Formula, Symmetry, Case, Functional, Result
HfSi5N8, "F-43m, No. 216", -, GLLB-SC, hole effective mass mh* harmonically averaged over directions 1.494 mₑ
ordered BiSbS0.5Te2.5, "R3m, No. 160", uniaxial [11-20] strain of +1%, PET-OMat-S+D3(BJ) (machine-learned potential), E(ε) − E(0) 0.378 meV atom⁻¹; uniaxial tensile stress (negative in compression) 0.379 GPa